With LDA, we obtain for Ni3AgCu2Bi2 [Pmm2] (-1.6% uniaxial strain along [010]) a calculated energy gap of 0.00 eV.
With PBE, we obtain for Fe9PtNi2 [P4/mmm] a volume of 12.2 Å3/atom.
Calculations on monoclinic ZrTi2O6 [C2] (under biaxial strain of +0.75% in the (100) plane) with LDA yield a calculated energy gap of 3.59 eV.
With MS2, we obtain for tetragonal YC2 [I4/mmm] a calculated energy gap of 0.00 eV. Experiment gives YC2 (CaC2 type (C11a), body-centred tetragonal, I4/mmm) a band gap of 0 eV (a metal, no gap).